Calculated properties

the reaction Ir(MeCp)(chd)* → Ir(cyclo[CH2CHCHCHCHCH])(MeCp)* + H* on Ir(111), chd: 1,3-cyclohexadiene by harmonic transition-state theory on optB88-vdW//rev-vdW-DF2 (remark: the same calculation in rev-vdW-DF2 missed its lab check on barriers; an adsorbate's ring lies on the surface, and has nearly left its metal) => log10 of the backward rate constant in s⁻¹ (300 °C, per site at unit coverages) -12.3
InGaZnO4 (R3m) with Y on 11.1% of the Ga sites (1.4×10²¹ cm⁻³), crystal with Ga and Zn in separate layers, periodic array of neutral dopants, at the undoped r2SCAN lattice, no spin-orbit coupling by TASK on r2SCAN geometries (remark: not checked against measurements) => shift of the valence band edge on doping (aligned at the host's cores) 0.018 eV, spectral weight kept by the valence band edge 97 %, share of the valence band edge on Y 0.3 %, shift of the conduction band edge on doping (aligned at the host's cores) 0.138 eV, spectral weight kept by the conduction band edge 94 %, share of the conduction band edge on Y 1.1 %
amorphous In-Ga-Zn-O (In:Ga:Zn = 2:1:3), O atom (bonded to 2 In and 2 Zn; 2.98 Å from the defect) at an O vacancy holding one H (charge +1; as H on metal; the missing O was bonded to 4 In; nearest metals In at 2.1 Å, In at 2.2 Å, In at 2.4 Å, In at 2.7 Å and Zn at 3.0 Å) by HSE06 on r2SCAN geometries (remark: such values missed their lab check; a learned potential made the glass) => quadrupole coupling C_Q of ¹⁷O 3.07 MHz
dinickel silicide (Pnma, orthorhombic), chlorine atoms randomly occupying silicon lattice sites, defect-to-lattice-site ratio 6.2:100, corresponding to 19% of the silicon positions by LDA on PBEsol geometries (remark: many defects may have changed form on relaxing) => density of states at the Fermi level 0.49 states/(eV atom)
α-quartz silicon(IV) oxide (P3₂21, trigonal), F-C pair (Fᵢ–C_Si), M_tot = 1 μ_B at q = -2, M_tot = 0 μ_B at q = -3 by HISS (remark: it has rearranged away from the named sites; a lower electronic state was found; the pair isn't bound at some charges; an unsure charge correction; the carrier changes its orbital on the way; one vibration describes it poorly; from an extrapolated curve; such barriers missed their lab check, and real ones can be far lower) => classical capture barrier from the configuration-coordinate curves (hole capture at charge -3) 2.37 eV
MFM capacitor at V = 0 (film: Pca21 Hf₀.₅Zr₀.₅O₂ (001), both electrodes: TiN (111) with Ti termination), 8 cation planes thick, ordered alloy, rock-salt TiN strained to fit the film, abrupt single-domain model, polarization counted from cubic fluorite, with Ti in place of all the outermost cations at its top interface by TASK on r2SCAN+rVV10 geometries (remark: not checked against measurements; sensitive to spin; electrons in the film probably pin an interface's barrier) => difference between the polarities in the two interfaces' mean electron barrier (polarized up minus down) -0.15 eV
HF attack on a Si(OH)F₂-OSiH₃ cluster representing SiO₂ with Si–O bond rupture in aqueous medium, associative path, 1 extra explicit water, 1 M etchant by DLPNO-CCSD(T)/CBS//B3LYP-D4 plus ωB97M-V/SMD solvation (remark: this method missed its lab check) => Gibbs energy of the third intermediate relative to the separated reactants (adduct, 25 °C) 31.6 kJ/mol, Gibbs energy of the product complex relative to the separated reactants (25 °C) 21.8 kJ/mol
reaction MeCpH* → (MeCp)* + H* on Si-terminated HfSi(210) (axes b < c < a), MeCpH: 1-methylcyclopentadiene by optB88-vdW//rev-vdW-DF2 (remark: not checked against measurements) => reaction energy (each species adsorbed separately) -0.67 eV
OH-terminated amorphous InGaZnO₄ (6.9 OH nm⁻²), surface O atom (bonded to 2 Ga, and to Sn of the adsorbate; 1.6 Å below the adsorbate-free surface's top heavy atom) beside the adsorbed product of the step O-SnBr3* + H2O → O-SnBr2(OH)* + HBr (earlier: SnBr4 binds at O-H and loses Br as HBr), coverage 0.86 × 10¹⁴ cm⁻² by r2SCAN ΔSCF on r2SCAN+rVV10 geometries (remark: its lab check passed, but had no case like this; one small patch, and a learned potential made the glass; the surface is metastable, as it has a lower form; the product may have lower forms) => core-level O 1s binding energy (from the vacuum level of the adsorbate-free surface, calibrated to one measured line) 535.62 eV, core-level O 1s binding-energy shift (relative to the substrate's own line) 1.07 eV, initial-state part of the O 1s shift (relative to the substrate's own line) 0.58 eV, final-state (screening) part of the O 1s shift (relative to the substrate's own line) 0.49 eV
adsorbate-free Si(111) (2×2) surface with adatoms and rest atoms, surface Si atom (bonded to H and 3 Si; 1.1 Å below the adsorbate-free surface's top heavy atom) beside reacted HCl (split into Cl (on Si) and H (on Si)), coverage 0.65 × 10¹⁴ cm⁻² by PBEsol ΔSCF on r2SCAN+rVV10 geometries (remark: the real surface's full reconstruction is left out; other products may be lower) => core-level Si 2p3/2 binding energy (from the vacuum level of the adsorbate-free surface, calibrated to one measured line) 104.38 eV, core-level Si 2p3/2 binding-energy shift (relative to the substrate's own line) 0.15 eV
gas-phase ion-pair formation e⁻ + CrO2H(NMe2) → Cr(O)H(NMe2)⁺ + O⁻ + e⁻ by CCSD(T)//ωB97X-D3(BJ) (remark: not checked against measurements; some of this molecule's thresholds have a large triples correction) => thermochemical threshold energy at 0 K 12.65 eV
reaction Mo(PhEt)2* → Mo(PhEt)* + PhEt* on Mo(110) precovered with 9.1 H per nm², 1.75 nm² cell, PhEt: ethylbenzene by harmonic transition-state theory on RPBE//rev-vdW-DF2 (remark: the path may rise further; only an estimate, as no saddle converged; may be too fast, as any rise to the separated fragments isn't counted; the reactant is unbound in this method, so this means little) => log10 of the forward rate constant in s⁻¹ (200 °C) -0.2
molybdenite (moly disulfide) (P6₃/mmc, hexagonal), Ti-O pair (Ti_Mo–O_S), 2H polytype, at the measured lattice, charge -1, Cs symmetry, local vibrational mode: the 2nd highest of 3 by DFT-r2SCAN (remark: may lie within the host's longitudinal optical band) => harmonic wavenumber 492 cm-1
thulium-doped Hf₀.₅Zr₀.₅O₂, antipolar orthorhombic phase (Pbca), 18.8% of cation sites doped, 4.69% of oxygen sites vacant as compensation, cell and ions relaxed to zero stress, single Hf₁₃Zr₁₃Tm₆O₆₁ SQS cell by r2SCAN+rVV10 (remark: not checked against measurements; a more distorted form of the stress-free antipolar phase is lower) => shortest edge of the pseudocubic cell 5.094 Å, middle edge of the pseudocubic cell 5.134 Å, longest edge of the pseudocubic cell 5.215 Å
hydroxylated hexagonal La₂O₃(0001) (10.0 OH/nm²), surface O atom (bonded to 2 La, and to Ta of the adsorbate; 0.2 Å above the adsorbate-free surface's top heavy atom) beside the adsorbed product of the step O-H* + TaCl5 → O-TaCl4* + HCl, coverage 0.83 × 10¹⁴ cm⁻² by PBEsol ΔSCF on r2SCAN+rVV10 geometries (remark: its lab check passed, but had no case like this; one of several forms of this termination; the surface is metastable, as it has a lower form; the product may have lower forms; a little less sure, as it converged slowly) => core-level O 1s binding energy (from the vacuum level of the adsorbate-free surface, calibrated to one measured line) 535.74 eV
amorphous In-Ga-O with In:Ga = 3:1, In atom (bonded to 6 O; 3.23 Å from the defect) at an O vacancy holding two H (charge 0; as two H on metals; the missing O was bonded to 4 In; nearest metals In at 2.2 Å, In at 2.2 Å, In at 2.2 Å, In at 2.4 Å and In at 3.7 Å) by DFT-r2SCAN (remark: not checked against measurements; a learned potential made the glass; with the core hole its sign may differ) => initial-state In 1s binding-energy shift (relative to its element's mean in the defect-free film) 0.28 eV, initial-state In 1s binding-energy shift (relative to the same atom without the defect) 0.06 eV
amorphous Ta2O5 between TiN(001) electrodes with 5.2 more O per nm², O atom (bonded to 1 H at 0.97 Å, 1 Ti at 2.06 Å and 1 Ta at 2.13 Å; bonded to the added H; 2.0 Å into the amorphous Ta2O5 from the electrode's outer plane) at interstitial H (2.4 Å into the amorphous Ta2O5 from the electrode's outer plane) in a stack by r2SCAN ΔSCF (remark: atoms' shifts narrowly missed their lab check; one small model of the interface; the shift's zero is unsure by a few tenths of an eV) => core-level O 1s binding-energy shift (relative to the mean line 3 to 5.5 Å from the metal in the amorphous Ta2O5 without the defect) 1.22 eV
a single Sn adatom on monolayer WS2 by transition-state theory on PBEsol with r2SCAN+rVV10's prefactor (remark: the same calculation in r2SCAN+rVV10 missed its lab check on barriers) => rate per path of hopping in the easiest direction (25 °C) 1.5e+08 s⁻¹, rate per path of hopping in the easiest direction (100 °C) 9.4e+08 s⁻¹, rate per path of hopping in the easiest direction (250 °C) 7.5e+09 s⁻¹, rate per path of hopping in the easiest direction (400 °C) 2.4e+10 s⁻¹
amorphous Ga-Zn-O with Ga:Zn = 1:1, Zn atom (neighbours O at 1.93, 1.95, 1.95 and 2.06 Å; nearest metal Ga at 2.88 Å; 2.94 Å from the defect) at interstitial H (charge +1; as a hydroxyl; nearest metals Ga at 2.4 Å, Zn at 2.6 Å, Zn at 2.9 Å, Ga at 3.2 Å and Zn at 3.2 Å) by LAK on r2SCAN geometries (remark: such values missed their lab check; a learned potential made the glass; includes a lasting rearrangement of the glass) => quadrupole coupling C_Q of ⁶⁷Zn 14.9 MHz, field-gradient asymmetry η 0.76
the aqueous cleavage of the Si-Si bond of Si(NH2)3-SiH3 (a cluster model of silicon-rich nitride) by HF2⁻, 3 further explicit waters, etchant at 1 mol/L, associative path by B3LYP-D4/C-PCM (remark: this method missed its lab check; probably overstates the barrier, as another protonated group would leave first; a lower path may exist) => Gibbs energy rise at 25 °C (between the two points that set ωB97M-V's barrier) 70.2 kJ/mol
t-phase Hf₀.₅Zr₀.₅O₂ (space group P42/nmc) with 6.25 cation% Sr and 6.25 cation% W, cell and ions relaxed to zero stress, single Hf₁₄Zr₁₄Sr₂W₂O₆₄ SQS cell by DFT (LDA) (remark: the same calculation in r2SCAN+rVV10 missed its lab check; the tetragonal cell is distorted, and is tetragonal only on average; functionals disagree widely) => mean static permittivity (at fixed strain) 35.3, lowest principal static permittivity (at fixed strain) 25.4, middle principal static permittivity (at fixed strain) 33.9, highest principal static permittivity (at fixed strain) 46.7
SiH3CH3 adsorbed on Si-terminated C54-TiSi2(111) precovered with 4.4 CH3CH(CH3)O per nm², 1.36 nm² cell by optB88-vdW//rev-vdW-DF2 (remark: the same calculation in rev-vdW-DF2 missed its lab check on clean surfaces; the surface itself rearranges; the layer rearranges into a lower form than its reference; an adsorbed state may be short-lived; the search may have missed a lower arrangement of the layer) => adsorption energy (negative if bound) -0.29 eV
amorphous In-Ga oxide (In:Ga = 1:1), Ga atom (bonded to 6 O; 3.48 Å from the defect) at interstitial H (charge -1; as H on metal; nearest metals In at 1.8 Å, In at 2.1 Å, In at 3.1 Å, Ga at 3.3 Å and Ga at 3.3 Å) by HSE06 on r2SCAN geometries (remark: such values missed their lab check; a learned potential made the glass; usually not the lowest form at this charge; includes a lasting rearrangement of the glass) => quadrupole coupling C_Q of ⁷¹Ga -16.9 MHz
zinc-blende-type GaN alloyed with Zn and Sn at cation fractions of 25% and 25%, respectively, cell and ions relaxed to zero stress, single Ga₂₄Zn₁₂Sn₁₂N₄₈ SQS cell by DFT-PBEsol (remark: not checked against measurements) => lattice constant a 4.628 Å